r2SCAN on r2SCAN+rVV10 geometries predicts that a surface Ti atom (bonded to 8 Si, and to I of the adsorbate; 0.1 Å above the adsorbate-free surface's top heavy atom; one of 2 alike) beside intact adsorbed HfI4 on TiSi2(001) (Strukturbericht C54, clean surface) (at a coverage of 0.64/nm²) (remark: the thin slab distorts; the surface is metastable, as it has a lower form) has an atoms-in-molecules (AIM) charge on Ti in the ground state of 1.28 e and a net Bader charge of the core-ionized titanium atom, core-hole charge included of 0.88 e.
r2SCAN on r2SCAN+rVV10 geometries gives a surface Ti atom (bonded to 5 O, and to O of the adsorbate; 1.5 Å below the adsorbate-free surface's top heavy atom) beside the adsorbed product of the step O-TiCl3* + H2O → O-TiCl2(OH)* + HCl (earlier: TiCl4 binds at O-H and loses Cl as HCl) on hydroxylated (001) surface of anatase TiO2 with 4.7 terminal OH groups per nm² (at a coverage of 0.78/nm²) (remark: the real surface's full reconstruction is left out; the product may have lower forms) an atoms-in-molecules (AIM) charge on Ti in the ground state of 2.34 e and a net Bader charge of the core-ionized titanium atom, core-hole charge included of 2.12 e.
r2SCAN meta-GGA predicts that a Ti atom (bonded to 1 H at 1.97 Å and 5 N at 2.02 to 2.17 Å; bonded to the added H; 4.1 Å into the electrode from the electrode's outer plane) at interstitial H (2.7 Å into the electrode from the electrode's outer plane) in a stack of metal-insulator-metal stack of monoclinic (010) HfO2 with (001) TiN electrodes and an additional oxygen dose of 3.7 × 10¹⁴ atoms/cm² (remark: one small model of the interface) has a titanium net charge from Bader partitioning of the ground-state density of 1.74 e.
r2SCAN on r2SCAN+rVV10 geometries gives a Ti atom (in Cl3Ti; bonded to 3 Cl, and to 2 O and Ru of the surface) of reacted TiCl4 (split into Cl3Ti (on O and Ru) and Cl (on Ru)) on 0.25 ML O(hcp)/Ru(0001)-(2×2) (at a coverage of 0.99/nm²) (remark: other products may be lower) an atoms-in-molecules (AIM) charge on Ti in the ground state of 2.05 e, a net Bader charge of the core-ionized titanium atom, core-hole charge included of 1.69 e and a ΔN_Bader of the adsorbate (core-hole state minus ground state, overestimates charge transfer) of 1.21.
r2SCAN on r2SCAN+rVV10 geometries predicts that a surface Ti atom (bonded to 5 N, and to O of the adsorbate; 0.1 Å below the adsorbate-free surface's top heavy atom) beside intact adsorbed SiMe3(OEt) on bare TiN(100) (coverage 0.86 per nm²) has an atoms-in-molecules (AIM) charge on Ti in the ground state of 1.86 e and a net Bader charge of the core-ionized titanium atom, core-hole charge included of 1.49 e.